DFT results

amorphous SiO2 surface with an OH density of 4.1 nm⁻², reaction OH* + imidazole → N2C3H3* + H2O, 10 Pa gas pressure, 1.45 nm² cell / transition-state theory on r²SCAN+rVV10 (remark: this method missed its lab check on sticking probabilities; one patch of a glass that a learned potential made; the adsorbed and transition states count from slightly different forms of the surface; the reference surface relaxed to a lower form; the slab has a lower form) / log10 of the site-normalized net reaction rate in s⁻¹ at 150 °C, with competing channels neglected -12.3 / log10 of the site-normalized net reaction rate in s⁻¹ at 250 °C, with competing channels neglected -8.7 / log10 of the site-normalized net reaction rate in s⁻¹ at 350 °C, with competing channels neglected -7.5 / log10 of the site-normalized net reaction rate in s⁻¹ at 450 °C, with competing channels neglected -6.6